Relaxed structures from a DFT study of interstitial H in amorphous InGaZnO4 of low density (4.75 g/cm³)

They can include metastable forms and reference structures, such as a clean host or a free molecule. Learned potentials proposed many of the starting structures, and made any amorphous part.

A periodic cell (Ga24HIn24O96Zn24, charge +1), relaxed in r2SCAN:
169
Lattice="13.8357 0 0 0 13.8357 0 0 0 13.8357" pbc="T T T"
O 8.767 0.045 0.074
Zn 8.989 1.874 0.067
O 8.608 8.508 0.097
O 5.302 11.612 0.172
O 6.953 5.101 0.29
O 13.27 10.196 0.258
In 3.025 7.494 0.434
O 11.793 7.802 0.555
Zn 1.363 10.545 0.558
O 3.109 9.666 0.711
O 10.227 11.164 0.687
Zn 8.735 4.534 0.815
O 0.989 7.57 0.818
Ga 8.647 10.189 0.99
O 9.8 6.051 1.254
In 11.526 9.706 1.331
O 9.115 2.872 1.714
O 13.382 5.417 1.728
Zn 5.817 5.561 1.707
Zn 8.132 13.259 1.783
O 4.248 6.797 1.901
Zn 8.595 7.472 1.944
Ga 5.771 11.797 1.933
Zn 11.622 6.189 1.956
O 7.576 11.315 1.954
O 6.179 13.573 2.183
O 9.596 9.182 2.444
O 1.212 10.854 2.529
Zn 0.691 6.733 2.606
O 7.105 6.659 2.732
O 4.726 4.407 2.997
O 12.064 10.42 3.219
O 4.586 11.247 3.176
O 8.845 0.434 3.291
Ga 8.523 2.3 3.307
Ga 2.797 10.993 3.446
O 6.698 2.35 3.49
Ga 3.861 5.962 3.508
Ga 13.794 9.987 3.539
Ga 6.01 0.653 3.727
O 11.225 6.679 3.815
O 0.132 8.168 3.786
O 2.126 6.288 4.063
O 4.431 1.377 4.285
Ga 5.088 3.188 4.335
In 10.294 10.077 4.259
O 3.065 9.4 4.357
Ga 6.618 6.993 4.453
O 6.433 8.793 4.672
O 2.351 12.322 4.713
Zn 9.688 6.883 4.825
Zn 4.86 9.882 4.78
O 9.176 3.103 4.877
Zn 12.652 7.109 4.922
O 8.864 11.514 4.86
Ga 8.623 13.331 4.853
O 4.929 6.427 4.973
Zn 3.259 0.142 5.166
O 6.831 13.65 5.23
O 8.059 6.065 5.3
In 1.729 8.221 5.378
O 0.335 10.207 5.383
O 1.702 1.325 5.539
O 9.246 8.735 5.466
O 3.562 3.797 5.551
O 13.357 13.107 5.614
O 12.469 2.214 5.688
O 6.262 3.851 5.726
Ga 8.035 4.273 5.776
Zn 1.848 5.341 5.761
In 7.567 10.088 5.763
Ga 0.975 11.905 5.819
O 9.999 0.166 5.873
Zn 10.476 2.071 5.88
Ga 13.823 1.028 6.029
O 5.773 11.047 6.124
O 0.317 6.704 6.152
O 11.224 10.659 6.188
In 11.429 12.654 6.343
Ga 2.467 2.672 6.521
O 11.696 7.982 6.511
Zn 13.01 3.828 6.573
Ga 5.889 12.798 6.643
In 4.933 5.127 6.741
Zn 12.8 9.648 6.708
O 4.26 13.569 6.833
O 1.061 3.92 6.924
O 11.665 5.055 7.066
O 2.524 8.804 7.232
O 2.995 5.816 7.365
In 9.999 8.868 7.487
O 8.59 4.264 7.574
O 1.099 11.709 7.615
O 5.625 6.897 7.813
O 7.963 9.722 7.837
O 13.828 1.098 7.932
O 10.548 2.409 7.863
In 12.792 6.776 7.856
O 2.998 2.013 8.116
Ga 10.396 4.22 8.121
O 7.013 12.875 8.133
Zn 11.998 1.401 8.223
O 8.988 7.192 8.259
O 11.766 13.258 8.326
In 3.709 7.582 8.361
O 13.486 8.949 8.399
Zn 1.441 9.918 8.39
O 5.29 3.901 8.487
In 3.466 13.738 8.729
In 7.067 7.968 8.79
In 1.744 4.983 8.868
In 0.149 13.062 8.883
Zn 7.851 11.219 8.995
In 7.232 3.767 9.086
O 10.799 10.043 9.088
O 3.694 11.611 9.163
O 13.654 5.476 9.254
Ga 4.051 2.862 9.408
Ga 7.777 13.803 9.531
O 7.555 1.77 9.648
O 11.611 7.392 9.627
O 4.959 8.685 9.809
Ga 12.295 9.175 9.836
In 11.055 11.992 9.832
O 10.745 4.671 9.873
O 9.055 12.541 9.905
O 4.585 1.176 10.014
O 2.538 6.743 9.954
Ga 4.872 10.555 9.997
O 1.838 13.425 10.018
O 13.17 11.575 10.088
In 9.522 6.761 10.199
O 2.838 3.934 10.268
O 1.728 9.637 10.297
O 6.599 10.904 10.414
O 8.04 5.041 10.536
O 7.883 8.012 10.732
Ga 6.121 1.53 10.947
In 12.45 5.894 10.927
In 2.279 11.6 10.952
Ga 1.734 7.971 11.08
O 5.768 3.238 11.292
O 6.865 13.74 11.304
Zn 9.745 4.212 11.431
O 5.126 6.074 11.548
Ga 4.893 7.857 11.54
Zn 3.343 5.238 11.587
O 12.388 9.387 11.627
O 4.214 11.089 11.728
O 0.253 7.112 11.891
O 11.362 12.483 11.868
O 10.504 6.188 11.969
In 6.706 4.835 12.168
O 3.189 8.199 12.245
In 13.085 11.283 12.228
In 6.345 11.976 12.228
Zn 7.64 9.075 12.291
O 13.068 4.544 12.462
O 1.238 11.629 12.725
O 5.71 8.944 12.779
O 8.928 3.437 12.864
O 8.071 10.981 12.884
In 9.662 12.343 12.915
H 12.359 4.152 12.986
Zn 13.257 8.375 13.197
O 2.548 5.553 13.285
Ga 4.357 10.135 13.346
Zn 10.128 7.232 13.517
In 0.548 5.649 13.724

A periodic cell (Ga24HIn24O96Zn24, charge +1), relaxed in HSE06:
169
Lattice="13.8357 0 0 0 13.8357 0 0 0 13.8357" pbc="T T T"
O 8.831 0.018 0.103
Zn 9.227 1.819 0.142
O 8.604 8.501 0.099
O 13.265 10.205 0.241
O 5.306 11.59 0.16
O 7.028 5.049 0.255
In 3.004 7.463 0.416
Zn 1.359 10.584 0.55
O 11.8 7.81 0.558
O 3.081 9.639 0.666
O 10.221 11.125 0.697
Zn 8.833 4.477 0.76
O 0.986 7.524 0.812
Ga 8.648 10.159 1.016
O 9.813 6.045 1.25
In 11.536 9.697 1.331
O 13.382 5.399 1.744
Zn 5.857 5.514 1.676
O 9.171 2.855 1.764
O 4.245 6.74 1.847
Zn 8.126 13.251 1.786
Zn 8.587 7.441 1.918
O 7.563 11.302 1.935
Ga 5.765 11.795 1.922
Zn 11.617 6.16 1.985
O 6.176 13.562 2.194
O 9.591 9.17 2.46
O 1.212 10.861 2.529
Zn 0.706 6.718 2.61
O 7.075 6.679 2.709
O 4.75 4.39 2.993
O 12.059 10.388 3.216
O 4.572 11.236 3.15
O 8.832 0.419 3.304
Ga 8.53 2.287 3.322
O 6.709 2.346 3.513
Ga 3.882 5.948 3.48
Ga 13.795 9.988 3.534
Ga 2.787 11.01 3.458
Ga 6.016 0.654 3.73
O 11.237 6.649 3.844
O 0.15 8.173 3.782
O 2.154 6.292 4.053
O 4.44 1.377 4.287
Ga 5.093 3.186 4.344
In 10.284 10.09 4.256
Ga 6.617 6.994 4.434
O 3.063 9.426 4.372
O 6.436 8.788 4.696
O 2.335 12.339 4.712
Zn 4.874 9.899 4.761
O 9.176 3.096 4.886
Zn 9.707 6.903 4.857
Zn 12.663 7.134 4.927
O 8.846 11.505 4.857
Ga 8.619 13.322 4.865
O 4.942 6.405 4.956
Zn 3.246 0.163 5.172
O 6.831 13.655 5.239
O 8.065 6.061 5.259
In 1.731 8.243 5.37
O 0.328 10.22 5.371
O 1.689 1.351 5.532
O 9.259 8.755 5.486
O 3.582 3.8 5.559
O 13.35 13.121 5.611
O 12.477 2.227 5.665
O 6.267 3.851 5.748
Ga 8.037 4.28 5.75
Zn 1.873 5.366 5.759
In 7.567 10.082 5.772
Ga 0.962 11.914 5.814
O 10.004 0.158 5.869
Zn 10.49 2.066 5.872
Ga 13.816 1.038 6.024
O 5.791 11.062 6.116
O 0.336 6.739 6.158
O 11.227 10.688 6.161
In 11.437 12.667 6.347
Ga 2.455 2.696 6.509
Zn 13.021 3.847 6.527
O 11.692 8.001 6.522
Ga 5.882 12.809 6.647
In 4.949 5.133 6.749
Zn 12.79 9.672 6.705
O 4.244 13.554 6.838
O 1.067 3.949 6.914
O 11.691 5.083 7.041
O 2.524 8.813 7.222
O 3.022 5.808 7.366
O 8.613 4.283 7.545
In 9.996 8.878 7.501
O 1.067 11.711 7.607
O 5.627 6.916 7.811
O 7.955 9.735 7.844
O 13.808 1.088 7.924
O 10.575 2.443 7.852
In 12.8 6.803 7.851
O 3.01 2.013 8.082
Ga 10.424 4.251 8.084
O 6.974 12.919 8.156
Zn 11.979 1.385 8.256
O 8.976 7.216 8.269
In 3.711 7.595 8.332
O 11.745 13.26 8.325
O 13.476 8.974 8.396
Zn 1.442 9.921 8.395
O 5.33 3.919 8.541
In 3.481 13.743 8.736
In 7.063 7.986 8.79
In 1.738 5.036 8.867
In 0.155 13.07 8.88
In 7.292 3.738 9.03
Zn 7.824 11.257 8.982
O 10.797 10.076 9.071
O 13.644 5.499 9.245
O 3.697 11.628 9.184
Ga 4.034 2.867 9.367
O 11.605 7.415 9.608
Ga 7.718 13.824 9.581
O 7.508 1.799 9.741
O 10.708 4.735 9.829
O 4.937 8.683 9.806
Ga 12.279 9.193 9.823
In 11.031 12.018 9.838
O 2.489 6.808 9.876
O 9.035 12.582 9.884
O 4.585 1.206 9.991
Ga 4.853 10.548 10.01
O 1.845 13.427 10.002
O 13.143 11.636 10.095
O 2.831 3.949 10.227
In 9.511 6.741 10.187
O 1.71 9.671 10.315
O 6.58 10.903 10.405
O 8.019 4.93 10.583
O 7.855 7.958 10.73
In 12.451 5.935 10.915
Ga 6.056 1.55 11.03
In 2.278 11.622 10.966
Ga 1.712 7.982 11.057
O 6.794 13.736 11.318
Zn 9.784 4.198 11.417
O 5.07 6.053 11.55
Ga 4.846 7.836 11.518
O 5.627 3.154 11.617
O 12.399 9.413 11.605
Zn 3.343 5.104 11.666
O 4.198 11.073 11.735
O 10.511 6.227 11.938
O 0.239 7.124 11.88
O 11.335 12.461 11.875
In 6.626 4.833 12.157
O 3.156 8.144 12.234
In 13.081 11.298 12.215
In 6.346 11.954 12.224
Zn 7.622 9.042 12.297
O 13.039 4.566 12.443
O 1.218 11.676 12.718
O 5.681 8.914 12.754
H 12.324 4.141 12.926
O 8.069 10.97 12.861
In 9.665 12.303 12.944
O 9.366 3.366 12.96
Zn 13.247 8.384 13.184
O 2.503 5.496 13.307
Ga 4.357 10.118 13.345
Zn 10.147 7.221 13.521
In 0.515 5.619 13.738
